Computed values

[r2SCAN+rVV10] SiO2(101) (α-cristobalite, 4.9 F/nm²), etch step (*O)3SiF + H(g) → (*O)2SiHF + *O• (H• breaking the Si-O back bond, from the Si side), 1.63 nm² surface cell: newly formed Si–H bond distance in the product state = 1.46 angstrom
[r2SCAN+rVV10] Si(100)-(2×1), with one F on each dimer atom, etch step (*Si)2SiF2 + H(g) → (*Si)SiHF2 + *Si• (H• breaking the Si-Si back bond; once the site has reacted with 1 F2), 1.18 nm² cell: d(Si–H) of the new bond in the product = 1.48 angstrom